Compound; Space group; Case; Functional; Remark; Result
Ir4YCa; F-43m; +1% biaxial strain in the (001) plane; HSE06; without LO-TO splitting; highest zone-center phonon frequency 232 cm-1
Ni3Rh; Pm-3m; -; HSE06; -; "density of states within about 0.4 eV of the Fermi level 0.420 states/eV per atom; spin polarisation near the Fermi level -55.45 %; largest spin moment on one atom 1.117 μB"
MgLa2Y; P4mm; -; HSE06; -; volume 33.6 Å³/atom
BSi2P; I-42d; -; PBEsol; -; "shear modulus (Hill average) 96.39 GPa; Young's modulus (Hill average) 229.5 GPa; elastic constant C11 221.5 GPa; elastic constant C12 75.52 GPa; elastic constant C13 74.71 GPa"
Mo3WSe7Te; P3m1; at 4.5 GPa; r2SCAN+D3(BJ); -; lowest optical phonon at the zone centre (negative if imaginary) 24.75 cm⁻¹
Sn2BaS3; I4/mmm; -; PBEsol; -; formation energy -0.97 eV/atom
NBrCl; P-1; -; rVV10; doubtful; mean electron effective mass 1.29 m_e
NaICl2; R-3m; -; LDA (VWN); -; mean electron effective mass 0.78 m_e
SnSi3; P-4m2; -3% uniaxial strain along [100]; SCAN; -; "energy relative to the unstrained cell 9.623 meV/atom; uniaxial stress, positive in tension -4.441 GPa"
Zn2Pt3Mo; P4/mmm; -; r2SCAN-L; -; formation energy -0.46 eV/atom
Pt3CoCa2; C2/m; -; PET-OMat-S (machine-learned potential); -; formation energy -0.73 eV/atom
NaCdI3; C2/m; on the lattice of AgCdI3; N12-SX; -; calculated smallest direct gap 3.019 eV
MgSe2; R-3m; +3.6% biaxial strain in the (0001) plane, other dimensions held; LDA; without LO-TO splitting; highest zone-center phonon frequency 260 cm-1
SnZrCa2N4; P2/m; -; PBEsol; without LO-TO splitting; highest zone-center phonon frequency 607 cm-1
GeSbO2I; I4mm; -; r²SCAN; -; volume 19.4 Å³/atom
RuRh3; Cmmm; -; BEEF-vdW; without LO-TO splitting; highest zone-center phonon frequency 226 cm-1
Ba2Al3InO8; P3; -; r²SCAN; doubtful; hole mass (harmonic mean over directions) 2.985 m_e
FeMn2CrZr2; C2/m; -; r²SCAN; doubtful; formation energy -0.12 eV/atom
CuRb2Cs3Sb2; R-3m; -; LDA; -; calculated band gap 0.72 eV
delafossite CuInO2; R-3m; -; PBE0; -; calculated band gap 2.46 eV
calcium thioaluminate (CaAl2S4); P-42m; -; MS2; -; mean electron effective mass 0.36 m_e
gallium niobate (GaNbO4); I-4; -; LDA; -; calculated smallest direct gap 5.019 eV
ZnMgHg4SeTe5; Cm; -; HSE06; -; "hole mass (harmonic mean over directions) 0.130 m_e; energy of mixing from Hg4Zn2SeTe5 and Hg4Mg2SeTe5 in the Cm structure -9.732 meV/atom"
Ag3ScY2; P4/mmm; -; PBEsol; -; calculated band gap 0.00 eV